Computed values

adsorbed indium cluster of 5 atoms on clean TaC(100), energetically preferred flat adsorption geometry | r2SCAN+rVV10 | minimum In–In distance within the cluster 3.19 angstrom | minimum distance to surface C atoms 2.39 angstrom | Bader net charge on the supported cluster (positive = electron-deficient) 0.65 e | cluster net spin magnetic moment from Hirshfeld analysis 0.0 Bohr magnetons | metal–support adhesion energy of the whole cluster, with the free cluster held in its adsorbed shape (positive if bound) 8.01 eV
4-atom indium cluster on the (111) surface of iridium, minimum-energy piled-up or vertical arrangement | r2SCAN+rVV10 | minimum In–In distance within the cluster 3.04 angstrom | minimum distance to surface Ir atoms 2.64 angstrom | Bader net charge on the supported cluster (positive = electron-deficient) 1.48 e | cluster net spin magnetic moment from Hirshfeld analysis 0.0 Bohr magnetons | metal–support adhesion energy of the whole cluster, with the free cluster held in its adsorbed shape (positive if bound) 9.13 eV
In_2 cluster on a 1T-HfS<sub>2</sub> monolayer, energetically preferred flat adsorption geometry | r2SCAN+rVV10 | minimum In–In distance within the cluster 3.84 angstrom | minimum distance to surface S atoms 2.82 angstrom | Bader net charge on the supported cluster (positive = electron-deficient) 1.37 e | cluster net spin magnetic moment from Hirshfeld analysis 0.0 Bohr magnetons | metal–support adhesion energy of the whole cluster, with the free cluster held in its adsorbed shape (positive if bound) 3.35 eV
5-atom In cluster on the β-Si<sub>3</sub>N<sub>4</sub>(10-10) surface with NH<sub>2</sub> and NH groups at 4.5 and 4.5 per nm², respectively, energetically preferred flat adsorption geometry | r2SCAN+rVV10 (remark: the flat form isn't level) | minimum In–In distance within the cluster 2.84 angstrom | minimum distance to surface N atoms 2.55 angstrom | Bader net charge on the supported cluster (positive = electron-deficient) 0.12 e | cluster net spin magnetic moment from Hirshfeld analysis 0.8 Bohr magnetons | metal–support adhesion energy of the whole cluster, with the free cluster held in its adsorbed shape (positive if bound) 1.55 eV